HSE06 ΔSCF on r²SCAN geometries run on monoclinic hafnium(IV) oxide, W-Sn pair (WHf–SnHf), charge +2, atom: Sn with 6 O at 2.01 to 2.16 Å, part of the defect (remark: such values missed their lab check, which had only other elements) finished: ΔEB(Sn 3d) relative to Sn_Hf (q = 0) = 0.35 eV
r²SCAN ΔSCF run on wurtzite GaN (space group P63mc), Sn on Ga's site next to Zn on Ga's site, charge 0, atom: Sn with 4 N at 2.02 to 2.05 Å, part of the defect (remark: such values missed their lab check, which had only other elements) finished: ΔEB(Sn 3d) relative to Sn_Ga (q = +1) = -0.49 eV, initial-state term of ΔEB(Sn 3d) (reference: Sn on the Ga site, defect charge +1) = -0.49 eV, Sn 3d XPS shift due to final-state effects (referenced to tin substituting for gallium in the +1 charge state) = 0.00 eV